Computed values

SnRbCsS₃ in No. 12
functional: r²SCAN+rVV10
⟨q_Bader⟩(Cs): 0.82 e
⟨q_Bader⟩(Rb): 0.83 e
⟨q_Bader⟩(Sn): 1.55 e
⟨q_Bader⟩(S): -1.07 e

Sn₃WNb₁₂ in No. 47
functional: r2SCAN
⟨q_Bader⟩(Nb): 0.35 e
⟨q_Bader⟩(W): -1.19 e
⟨q_Bader⟩(Sn): -1.01 e